DFT results

PBEsol predicts that the (0 1 0) face of Zr<sub>2</sub>NiCu (#11) (d<sub>slab</sub> = 6.2 Å) has a WF of 3.85 eV.

r2SCAN+rVV10 predicts that the (1 0 1) face of Y<sub>5</sub>RhPd<sub>4</sub> (#123) (d<sub>slab</sub> = 6.8 Å) has a WF of 3.67 eV.

PBEsol gives the (110) surface of CoNiGeSi (Pmm2) (4.4 Å film) a WF of 4.90 eV.

HSE06 predicts that the tetragonal TbRh2Ge2 (1 0 0) surface (I4/mmm, tetragonal) (8.2-Å-thick slab) has a WF of 4.10 eV.

LDA predicts that the (10-10) face of Pd<sub>5</sub>Zn (#189) (d<sub>slab</sub> = 12.3 Å) has a WF of 4.94 eV.

r2SCAN predicts that the (1 1 0) face of Ti<sub>4</sub>IrRh (#123) (d<sub>slab</sub> = 8.6 Å) has a WF of 4.19 eV.

PBEsol gives the (11-20) face of LaZrNi<sub>2</sub>Ge<sub>2</sub> (#164) (d<sub>slab</sub> = 6.3 Å) a WF of 3.92 eV.

r2SCAN+rVV10 gives the (110) surface of Fe5CoNi4 (P4/mmm) (3.5 Å film) a WF of 4.59 eV.

PBEsol gives the (1 1 0) face of MoPd<sub>8</sub> (#139) (d<sub>slab</sub> = 11.6 Å) a WF of 4.97 eV.

HSE06 gives the (1 0 0) face of LaBi<sub>2</sub>Sb<sub>2</sub> (#63) (d<sub>slab</sub> = 9.0 Å) a WF of 3.84 eV.

r2SCAN gives the (1 1 0) face of NaBa<sub>2</sub>RuO<sub>6</sub> (#225) (d<sub>slab</sub> = 8.7 Å) a WF of 4.82 eV.

PBEsol predicts that the (10-10) face of Pd<sub>6</sub>Ge<sub>2</sub>S (#189) (d<sub>slab</sub> = 12.0 Å) has a WF of 4.84 eV.

HSE06 gives the (1 0 1) face of Fe<sub>2</sub>CoB<sub>2</sub> (#127) (d<sub>slab</sub> = 6.3 Å) (remark: doubtful) a WF of 4.28 eV.

HSE06 predicts that the (11-20) face of Sc<sub>5</sub>C (#166) (d<sub>slab</sub> = 4.9 Å) has a WF of 3.18 eV.

HSE06 predicts that the (0001) face of ZrZn<sub>3</sub> (#194) (d<sub>slab</sub> = 4.3 Å) has a WF of 4.37 eV.

r2SCAN predicts that the (10-10) face of LaRhSn (#189) (d<sub>slab</sub> = 12.8 Å) has a WF of 2.66 eV.

PBEsol gives the (11-20) face of CoAg<sub>2</sub>Cu (#160) (d<sub>slab</sub> = 5.4 Å) a WF of 4.36 eV.

HSE06 predicts that the (0 0 1) face of V<sub>2</sub>Pt (#69) (d<sub>slab</sub> = 11.7 Å) has a WF of 4.59 eV.

HISS gives the (10-10) surface of HfZr2Ru3 (P-3m1) (11.8 Å film) a WF of 3.28 eV.

r2SCAN gives the (0 1 0) face of Ag<sub>5</sub>Al (#65) (d<sub>slab</sub> = 18.1 Å) a WF of 4.17 eV.

PBEsol gives the (11-20) face of Fe<sub>2</sub>Si (#164) (d<sub>slab</sub> = 7.8 Å) a WF of 4.99 eV.

AM05 gives the (110) surface of CuAu2Te4 (C2/m) (7.9 Å film) a WF of 4.70 eV.

HSE06 gives the (1 1 0) face of MgLa<sub>2</sub>Al (#225) (d<sub>slab</sub> = 5.4 Å) a WF of 3.01 eV.

PBEsol predicts that the (101) surface of Ni4Cu5 (I4/mmm) (9.5 Å film) has a WF of 4.78 eV.